(010)-oriented orthorhombic ordered Sc₀.₆Ga₀.₄N surface in #71, film thickness 8.9 Å
functional: DFT (LDA)
electron affinity: 3.73 eV

(100)-oriented tetragonal Zn₃Se₂Te surface in #119, film thickness 4.1 Å
functional: DFT (LDA)
electron affinity: 3.48 eV

HfSnPtSe₆, substitutional lead impurity at the tin site (Pb_Sn) in a sheet, on 1 of 4 sublattice sites
functional: DFT-PBEsol
electron affinity: 5.26 eV

(010)-oriented monoclinic NaO₂Br surface in #14, film thickness 5.7 Å
functional: DFT-r2SCAN
electron affinity: 2.44 eV

(010)-oriented orthorhombic CdSiN₂ surface in #33, film thickness 6.7 Å
functional: DFT (LDA)
electron affinity: 4.46 eV

Na2HOBr in P21/m, (010) surface, 3.7 Å film
functional: HISS+SOC
electron affinity: 1.77 eV

(100)-oriented orthorhombic Ag₂HgSI₂ surface in #36, film thickness 13.6 Å
functional: DFT-r2SCAN
electron affinity: 4.26 eV

SrAl₂Te₄, (100)-oriented film, thickness: approx. 12 Å, indexing: ordered cell, substitution: Se for outermost Te
functional: DFT-r2SCAN
electron affinity: 3.31 eV

Sb₆STe₈, neutral tellurium-site vacancy (V_Te) (site 2 of 3) in a sheet, 30-atom simulation cell
functional: DFT-HSE06
remark: doubtful
electron affinity: 4.29 eV

(110)-oriented tetragonal ordered PbS₀.₆Se₀.₄ surface in #139, film thickness 9.0 Å
functional: DFT-PBEsol
electron affinity: 3.64 eV

(11-20)-oriented trigonal RbGaPH surface in #156, film thickness 7.9 Å
functional: HISS
electron affinity: 1.52 eV

(110)-oriented orthorhombic dizinc stannate surface in #65, film thickness 4.8 Å
functional: DFT-PBEsol
electron affinity: 4.57 eV
lab value: Zn2SnO4 (Fd-3m): electron affinity 4.1 eV

(010)-oriented monoclinic MgBeSe₂ surface in #8, film thickness 7.7 Å
functional: r2SCAN+D3(BJ)-ATM
electron affinity: 2.79 eV

BaCuCrTe3 in P21/m, (010) surface, 4.2 Å film
functional: DFT-HSE06
electron affinity: 4.60 eV

LiCl in F-43m, (110) surface, 3.8 Å film
functional: DFT-HSE06
electron affinity: 1.50 eV

(110)-oriented tetragonal RbScO₂ surface in #122, film thickness 10.5 Å
functional: DFT-HSE06
electron affinity: 1.22 eV